When the (001) surface of Y2InN [Cmcm] (4.8 Å film) is calculated with HSE06, the calculated band gap is 0.00 eV.